Simulation summary

## CoGeF6 (space group No. 148)
r2SCAN+U results
cobalt 3d occupation number per atom: 7.1
barycentre of the filled part of the Co 3d band referenced to the valence band edge Ev: -2.00 eV
germanium 4s occupation number per atom: 0.5
barycentre of the filled part of the Ge 4s band referenced to the valence band edge Ev: -8.94 eV
germanium 4p occupation number per atom: 0.7
barycentre of the filled part of the Ge 4p band referenced to the valence band edge Ev: -6.05 eV

## Ca8CuIn2 (space group No. 12)
r²SCAN results
copper 3d occupation number per atom: 9.9
mean energy of the filled copper 3d states measured from the Fermi level: -2.66 eV
indium 5s occupation number per atom: 1.7
mean energy of the filled indium 5s states measured from the Fermi level: -5.17 eV
indium 5p occupation number per atom: 3.9
mean energy of the filled indium 5p states measured from the Fermi level: -1.10 eV

## La2Pd4CuAs3 (space group No. 115)
r²SCAN results
lanthanum 5d occupation number per atom: 2.1
mean energy of the filled lanthanum 5d states measured from the Fermi level: -2.69 eV
lanthanum 4f occupation number per atom: 0.2
mean energy of the filled lanthanum 4f states measured from the Fermi level: -2.06 eV
palladium 4d occupation number per atom: 9.3
mean energy of the filled palladium 4d states measured from the Fermi level: -3.47 eV

## C4H4CuIN2S (space group No. 2)
r2SCAN+rVV10 results
hydrogen 1s occupation number per atom: 0.6
barycentre of the filled part of the H 1s band referenced to the valence band edge Ev: -7.96 eV
sulfur 3p occupation number per atom: 4.3
barycentre of the filled part of the S 3p band referenced to the valence band edge Ev: -3.38 eV
iodine 5p occupation number per atom: 5.6
barycentre of the filled part of the I 5p band referenced to the valence band edge Ev: -2.34 eV

## GdCuZn2 (space group No. 63)
r²SCAN results
zinc 3d occupation number per atom: 9.9
mean energy of the filled zinc 3d states measured from the Fermi level: -7.36 eV

## C6H7NO2 (space group P-1)
r2SCAN+rVV10 results
carbon 2p occupation number per atom: 2.7
barycentre of the filled part of the C 2p band referenced to the valence band edge Ev: -4.67 eV
hydrogen 1s occupation number per atom: 0.6
barycentre of the filled part of the H 1s band referenced to the valence band edge Ev: -5.63 eV
oxygen 2p occupation number per atom: 4.8
barycentre of the filled part of the O 2p band referenced to the valence band edge Ev: -3.24 eV

## C18H17N3O2 (space group No. 2)
r2SCAN+rVV10 results
carbon 2p occupation number per atom: 2.8
barycentre of the filled part of the C 2p band referenced to the valence band edge Ev: -4.65 eV
hydrogen 1s occupation number per atom: 0.7
barycentre of the filled part of the H 1s band referenced to the valence band edge Ev: -5.30 eV
oxygen 2p occupation number per atom: 4.4
barycentre of the filled part of the O 2p band referenced to the valence band edge Ev: -3.64 eV

## Cs5Au2OI (space group Immm)
r2SCAN+rVV10 results
cesium 5p occupation number per atom: 6.0
barycentre of the filled part of the Cs 5p band referenced to the valence band edge Ev: -9.47 eV
gold 5d occupation number per atom: 10
barycentre of the filled part of the Au 5d band referenced to the valence band edge Ev: -3.33 eV
oxygen 2p occupation number per atom: 5.4
barycentre of the filled part of the O 2p band referenced to the valence band edge Ev: -0.78 eV

## Ca5Al2Si3O14 (space group No. 15)
r²SCAN results
aluminum 3p occupation number per atom: 0.7
barycentre of the filled part of the Al 3p band referenced to the valence band edge Ev: -5.09 eV
silicon 3p occupation number per atom: 0.9
barycentre of the filled part of the Si 3p band referenced to the valence band edge Ev: -4.85 eV
oxygen 2p occupation number per atom: 5.3
barycentre of the filled part of the O 2p band referenced to the valence band edge Ev: -2.84 eV

## Ru2ZnSi2 (space group No. 127)
r²SCAN results
ruthenium 4d occupation number per atom: 7.7
mean energy of the filled ruthenium 4d states measured from the Fermi level: -3.10 eV
zinc 3d occupation number per atom: 10
mean energy of the filled zinc 3d states measured from the Fermi level: -7.84 eV
silicon 3p occupation number per atom: 2.8
mean energy of the filled silicon 3p states measured from the Fermi level: -4.75 eV

## Cs4UNp3Se8 (space group No. 166)
r2SCAN+rVV10 results
neptunium 5f occupation number per atom: 4.2
mean energy of the filled neptunium 5f states measured from the Fermi level: -1.24 eV
selenium 4p occupation number per atom: 4.7
mean energy of the filled selenium 4p states measured from the Fermi level: -3.42 eV

## LaAuBi (space group No. 166)
r2SCAN+rVV10 results
bismuth 6s occupation number per atom: 1.7
mean energy of the filled bismuth 6s states measured from the Fermi level: -11.14 eV
bismuth 6p occupation number per atom: 3.6
mean energy of the filled bismuth 6p states measured from the Fermi level: -2.59 eV

## Sc3Bi2Se (space group No. 12)
r2SCAN+rVV10 results
scandium 3d occupation number per atom: 1.8
mean energy of the filled scandium 3d states measured from the Fermi level: -2.69 eV
bismuth 6s occupation number per atom: 1.7
mean energy of the filled bismuth 6s states measured from the Fermi level: -11.49 eV
bismuth 6p occupation number per atom: 4.0
mean energy of the filled bismuth 6p states measured from the Fermi level: -2.92 eV

## Sr2Pt3AuAl4 (space group No. 115)
r²SCAN results
platinum 5d occupation number per atom: 9.2
mean energy of the filled platinum 5d states measured from the Fermi level: -3.67 eV
gold 5d occupation number per atom: 9.6
mean energy of the filled gold 5d states measured from the Fermi level: -5.55 eV
aluminum 3p occupation number per atom: 2.3
mean energy of the filled aluminum 3p states measured from the Fermi level: -3.28 eV

## CaMnRhGe2 (space group No. 119)
r²SCAN results
germanium 4p occupation number per atom: 3.3
mean energy of the filled germanium 4p states measured from the Fermi level: -3.12 eV

## Cr2MnC (space group Cmcm)
r²SCAN results
chromium 3d occupation number per atom: 5.1
mean energy of the filled chromium 3d states measured from the Fermi level: -2.47 eV
manganese 3d occupation number per atom: 5.6
mean energy of the filled manganese 3d states measured from the Fermi level: -2.84 eV
carbon 2p occupation number per atom: 3.4
mean energy of the filled carbon 2p states measured from the Fermi level: -5.09 eV

## Zr2Ti2GaC3 (space group No. 194)
r²SCAN results
zirconium 4d occupation number per atom: 2.8
titanium 3d occupation number per atom: 2.7
mean energy of the filled titanium 3d states measured from the Fermi level: -2.30 eV
gallium 4s occupation number per atom: 1.3
mean energy of the filled gallium 4s states measured from the Fermi level: -5.73 eV
gallium 4p occupation number per atom: 2.3

## YNiCu2 (space group No. 63)
r²SCAN results
yttrium 4d occupation number per atom: 2.3
mean energy of the filled yttrium 4d states measured from the Fermi level: -2.62 eV
nickel 3d occupation number per atom: 9.0
mean energy of the filled nickel 3d states measured from the Fermi level: -1.70 eV
copper 3d occupation number per atom: 9.7
mean energy of the filled copper 3d states measured from the Fermi level: -3.13 eV

## ScHf2Ge2 (space group No. 127)
r²SCAN results
scandium 3d occupation number per atom: 1.8
mean energy of the filled scandium 3d states measured from the Fermi level: -1.50 eV
hafnium 5d occupation number per atom: 3.2
mean energy of the filled hafnium 5d states measured from the Fermi level: -2.11 eV
germanium 4s occupation number per atom: 1.3
mean energy of the filled germanium 4s states measured from the Fermi level: -9.19 eV

## C20H18B2N2O12 (space group No. 2)
r2SCAN+rVV10 results
carbon 2p occupation number per atom: 2.6
barycentre of the filled part of the C 2p band referenced to the valence band edge Ev: -4.57 eV
hydrogen 1s occupation number per atom: 0.6
barycentre of the filled part of the H 1s band referenced to the valence band edge Ev: -6.02 eV
boron 2p occupation number per atom: 1.3
barycentre of the filled part of the B 2p band referenced to the valence band edge Ev: -3.93 eV

## Sr2MnNpSe5 (space group No. 36)
r2SCAN+rVV10 results
manganese 3d occupation number per atom: 5.3
barycentre of the filled part of the Mn 3d band referenced to the valence band edge Ev: -3.05 eV
neptunium 6d occupation number per atom: 2.3
neptunium 5f occupation number per atom: 4.0
barycentre of the filled part of the Np 5f band referenced to the valence band edge Ev: -1.28 eV
selenium 4p occupation number per atom: 4.9

## C14H10O4S2 (space group C2/c)
r2SCAN+rVV10 results
carbon 2p occupation number per atom: 2.6
barycentre of the filled part of the C 2p band referenced to the valence band edge Ev: -5.25 eV
hydrogen 1s occupation number per atom: 0.6
barycentre of the filled part of the H 1s band referenced to the valence band edge Ev: -6.39 eV
oxygen 2p occupation number per atom: 4.5
barycentre of the filled part of the O 2p band referenced to the valence band edge Ev: -4.77 eV

## AgAu5 (space group No. 123)
r²SCAN results
silver 4d occupation number per atom: 9.9
mean energy of the filled silver 4d states measured from the Fermi level: -4.65 eV
gold 5d occupation number per atom: 9.8
mean energy of the filled gold 5d states measured from the Fermi level: -4.30 eV

## EuAuAs (space group No. 194)
r²SCAN results
europium 5d occupation number per atom: 1.5
europium 4f occupation number per atom: 6.9
mean energy of the filled europium 4f states measured from the Fermi level: -0.42 eV
gold 5d occupation number per atom: 9.5
mean energy of the filled gold 5d states measured from the Fermi level: -5.52 eV
arsenic 4s occupation number per atom: 1.6

## EuYSi2O7 (space group No. 5)
r²SCAN results
silicon 3p occupation number per atom: 0.9
barycentre of the filled part of the Si 3p band referenced to the valence band edge Ev: -4.16 eV
oxygen 2p occupation number per atom: 5.0
barycentre of the filled part of the O 2p band referenced to the valence band edge Ev: -2.49 eV

## KPu2Cl7 (space group No. 65)
r2SCAN+U results
potassium 3p occupation number per atom: 6.0
barycentre of the filled part of the K 3p band referenced to the valence band edge Ev: -13.46 eV
plutonium 6d occupation number per atom: 1.8
plutonium 5f occupation number per atom: 5.2
barycentre of the filled part of the Pu 5f band referenced to the valence band edge Ev: -0.54 eV
chlorine 3p occupation number per atom: 5.4

## C12H9ClN4OS (space group No. 2)
r2SCAN+rVV10 results
carbon 2p occupation number per atom: 2.5
barycentre of the filled part of the C 2p band referenced to the valence band edge Ev: -5.59 eV
hydrogen 1s occupation number per atom: 0.6
barycentre of the filled part of the H 1s band referenced to the valence band edge Ev: -6.66 eV
oxygen 2p occupation number per atom: 4.6
barycentre of the filled part of the O 2p band referenced to the valence band edge Ev: -3.88 eV

## LaYCo2Ge4 (space group Amm2)
r²SCAN results
lanthanum 5d occupation number per atom: 2.3
mean energy of the filled lanthanum 5d states measured from the Fermi level: -2.78 eV
lanthanum 4f occupation number per atom: 0.2
mean energy of the filled lanthanum 4f states measured from the Fermi level: -1.68 eV
yttrium 4d occupation number per atom: 2.1
mean energy of the filled yttrium 4d states measured from the Fermi level: -2.64 eV

## C22H18Ag4N4O8 (space group No. 2)
r2SCAN+rVV10 results
silver 4d occupation number per atom: 9.9
barycentre of the filled part of the Ag 4d band referenced to the valence band edge Ev: -1.61 eV
carbon 2p occupation number per atom: 2.5
barycentre of the filled part of the C 2p band referenced to the valence band edge Ev: -5.51 eV
oxygen 2p occupation number per atom: 4.7
barycentre of the filled part of the O 2p band referenced to the valence band edge Ev: -3.57 eV

## SrIn2Sn2 (space group No. 139)
r²SCAN results
indium 5s occupation number per atom: 1.1
mean energy of the filled indium 5s states measured from the Fermi level: -6.08 eV
indium 5p occupation number per atom: 2.3
mean energy of the filled indium 5p states measured from the Fermi level: -3.39 eV
tin 5s occupation number per atom: 1.5
mean energy of the filled tin 5s states measured from the Fermi level: -7.06 eV

## YScPtCu (space group Amm2)
r²SCAN results
copper 3d occupation number per atom: 9.7
mean energy of the filled copper 3d states measured from the Fermi level: -3.34 eV

## PdPt3In (space group No. 62)
r²SCAN results
palladium 4d occupation number per atom: 9.3
mean energy of the filled palladium 4d states measured from the Fermi level: -2.67 eV
platinum 5d occupation number per atom: 9.0
mean energy of the filled platinum 5d states measured from the Fermi level: -3.08 eV
indium 5s occupation number per atom: 1.1
mean energy of the filled indium 5s states measured from the Fermi level: -6.79 eV